the (2 1 1) MgPt₇ surface (#225) was studied in r²SCAN, where its surface energy per unit area equals 1.92 J m-2.
WAsO₄ (#1) was studied in r2SCAN+rVV10, where its formation energy equals -1.88 eV/atom.